Computed values

HSEsol gives the point defect Cd_Ag in Pd5AgP (palladium silver phosphide) [P4/mmm] (1 out of 4) a density of states N(E) averaged over approximately E_F ± 0.4 eV of 0.325 states/eV per atom.
GGA-PBEsol predicts that CuInGaTe4 [P222] has a density of states N(E) averaged over approximately E_F ± 0.4 eV of 0.527 states/eV per atom and a ΔH_mix relative to CuGa2Te4 (P-42m) and CuIn2Te4 (P-42m) of 5.015 meV per atom.
DFT-LDA predicts that cubic perovskite BaMoO3 [Pm-3m] has a density of states N(E) averaged over approximately E_F ± 0.4 eV of 0.403 states/eV per atom.
DFT-LDA gives the point defect Li_Ir in Ir-Al compound IrAl3 [P63/mmc] (doped with 12.5% lithium) a density of states N(E) averaged over approximately E_F ± 0.4 eV of 0.271 states/eV per atom.
r²SCAN predicts that the Fe-Pt-Ni compound FePtNi2 [I4/mmm] has a density of states N(E) averaged over approximately E_F ± 0.4 eV of 0.604 states/eV per atom, a spin polarization near the Fermi level of -61.19 % and a largest single-site spin moment (m_max) of 3.365 Bohr magnetons.
DFT-LDA predicts that BaLa2Se3 [P-3m1] has a density of states N(E) averaged over approximately E_F ± 0.4 eV of 0.481 states/eV per atom.
GGA-PBEsol predicts that Ca substituting for Sr in SrZnSb2 [P4/nmm] (1 in 8) (remark: doubtful) has a density of states N(E) averaged over approximately E_F ± 0.4 eV of 0.186 states/eV per atom.
r2SCAN+rVV10 predicts that the Pt-Ni-Al compound Pt3NiAl4 [P4/mmm] has a density of states N(E) averaged over approximately E_F ± 0.4 eV of 0.359 states/eV per atom.
GGA-PBEsol predicts that the point defect Au_Fe in L12 Ni3Fe [Pm-3m] (1 out of 8) has a density of states N(E) averaged over approximately E_F ± 0.4 eV of 0.864 states/eV per atom, a spin polarization near the Fermi level of -55.09 %, a M_tot per cell of 34.33 Bohr magnetons and a largest single-site spin moment (m_max) of 2.902 Bohr magnetons.
GGA-PBEsol predicts that a neutral Al-on-Co antisite (14-fold site) in FeCoAl [P3m1] (36-atom cell) has a density of states N(E) averaged over approximately E_F ± 0.4 eV of 0.649 states/eV per atom, a spin polarization near the Fermi level of 16.70 %, a M_tot per cell of 24.39 Bohr magnetons and a largest single-site spin moment (m_max) of 2.535 Bohr magnetons.
DFT-LDA gives Sn4Si4C5Ge3 [P1] (remark: doubtful) a density of states N(E) averaged over approximately E_F ± 0.4 eV of 0.111 states/eV per atom.
HSE predicts that the point defect Sn_Nb in Zr-Nb-Mo-Ir compound ZrNbMoIr [F-43m] (doped with 12.5% tin) has a density of states N(E) averaged over approximately E_F ± 0.4 eV of 0.195 states/eV per atom.